amorphous In-Zn oxide (In:Zn = 1:5), O atom (bonded to 1 In and 3 Zn; 3.10 Å from the defect) at an O vacancy holding two H (charge +2; as one H on metal and a hydroxyl; the missing O was bonded to 3 In; nearest metals In at 2.1 Å, In at 2.2 Å, In at 2.9 Å, Zn at 3.5 Å and In at 3.6 Å) | LAK on r²SCAN geometries (remark: such values missed their lab check; a learned potential made the glass) | quadrupole coupling C_Q of ¹⁷O 1.70 MHz
zinc monoxide [P63mc], (0001) intrinsic stacking fault with ...ABABCACA... stacking, 2% biaxial compressive strain in the plane | HSE06 on r²SCAN geometries (remark: not checked against measurements) | fault energy 58.3 mJ/m²
InGaZnO4 quenched into the amorphous state at 3 K ps⁻¹, O atom (neighbours Ga at 1.82 Å (which has 4 O), Zn at 1.89 Å (3 O), In at 2.23 Å (6 O); 2.67 Å from the defect) at an O vacancy (charge 0; the missing O was bonded to 1 Ga and 2 Zn; nearest metals Zn at 1.5 Å, Ga at 1.7 Å, Zn at 1.9 Å, Zn at 3.2 Å and Zn at 3.5 Å) | HSE06 ΔSCF on r²SCAN geometries (remark: not checked against measurements; a learned potential made the glass) | core-level O 1s binding-energy shift (relative to its element's mean in the defect-free film) -0.23 eV
MoO2Br* dissociation to MoOBr* + O* at the (110) surface of molybdenum | RPBE//rev-vdW-DF2 (remark: the saddle has no imaginary mode on a rigid slab; the saddle is mainly another motion than the bond's breaking) | activation barrier from the adsorbed reactant 0.35 eV
amorphous Al2O3 with 7.2 OH per nm², reaction O-H* + WCl5 → O-WCl4* + HCl at a full inhibitor layer of acetic acid (bound by AcOH + OH* → C2H3O2* + H2O; 5.4 per nm²), 1.11 nm² cell | rev-vdW-DF2//r²SCAN+rVV10 (remark: not checked against measurements; a surface atom is drawn up, over an unknown barrier; an unconfirmed saddle; one patch of a glass that a learned potential made; other bonds change too; the reference layer relaxed to a lower form; the slab has a lower form) | transition-state energy (relative to the separated reactants) 1.69 eV | activation barrier (from the adsorbed state) 2.79 eV | shift of the transition-state energy by the inhibitor (inhibited less uninhibited surface, each at its best site) 2.90 eV
the gas-phase dissociative ionization e⁻ + SnMe3(NEt2) → SnMe2(NEt2)⁺ + CH3 + 2 e⁻ | B2GP-PLYP-D3(BJ)//ωB97X-D3(BJ) (remark: not checked against measurements) | thermochemical threshold energy at 0 K 8.59 eV
gas-phase reaction TiI(NMe2)3 → TiI(NMe2)2 + NMe2 | CCSD(T)//PBE0-D3(BJ) (remark: not checked against measurements) | bond dissociation enthalpy at 298 K 360.4 kJ/mol
the aqueous oxidation of the Ge-Si bond of Ge(GeH3)(SiH3)(OH)-SiH3 (a cluster model of SiGe) by HO2⁻, 3 further explicit waters, etchant at 1 mol/L, multistep oxidation | LC-ωPBE-D3(BJ)/SMD//B3LYP-D4 (remark: this method missed its lab check) | Gibbs energy of the product complex relative to the separated reactants (25 °C) -437.1 kJ/mol
HCOOH/AlN(10-10), clean surface, 1.08 intact molecules per nm² | r²SCAN+rVV10 (remark: at best metastable, as a reacted form is lower in r2SCAN+rVV10) | shortest bond from adsorbate O to surface Al 1.76 Å | shortest bond from adsorbate C to surface N 1.50 Å | shortest hydrogen bond (O-H···N, from the adsorbate's H to the acceptor) 2.11 Å | largest change in C-O bond length on adsorption 0.205 Å | largest change in O-H bond length on adsorption 0.009 Å | largest change in C-H bond length on adsorption 0.000 Å
clean Rh(111), surface Rh atom (bonded to 9 Rh, and to S of the adsorbate; 0.1 Å above the adsorbate-free surface's top heavy atom; one of 2 alike) beside intact adsorbed EtSH, adsorbed at an areal density of 1.01/nm² | r²SCAN+rVV10 (remark: at best metastable, as a reacted form is lower) | shortest bond length Rh-Rh 2.65 Å | longest bond length Rh-Rh 2.76 Å | bond length Rh-S (to the adsorbate) 2.24 Å
short-circuited metal-ferroelectric-metal capacitor of P4mm PbTiO3(001) with RuO2-terminated SrRuO3(001) as the metal, 17 cation planes thick, ending in PbO, cubic perovskite SrRuO3 strained to fit the film, abrupt single-domain model, with Sr in place of all the outermost cations at its top interface, polarized away from the top interface, planes counted from the interface that the polarization points away from | r²SCAN+rVV10 (remark: not checked against measurements) | density of states at the Fermi level in cation plane 1 0.021 per eV per cation | density of states at the Fermi level in cation plane 2 0.0093 per eV per cation | density of states at the Fermi level in cation plane 3 0.0018 per eV per cation | density of states at the Fermi level in cation plane 4 0.00023 per eV per cation | density of states at the Fermi level in cation plane 5 6.8e-05 per eV per cation | density of states at the Fermi level in cation plane 6 1e-05 per eV per cation
low quartz (silicon(IV) oxide), C interstitial defect (C_i), charge -1, spin 1/2, about C1 symmetry, nucleus: O with 1 C at 1.33 Å and 1 Si at 1.84 Å, part of the defect, 1.33 Å from the atom with the most spin | PBEsol on HSE06 geometries | isotropic ¹⁷O hyperfine coupling a -26.9 MHz | axial ¹⁷O hyperfine coupling b (A∥ = a + 2b) -37.4 MHz | net spin on the atom (in its Voronoi cell) 0.220 electrons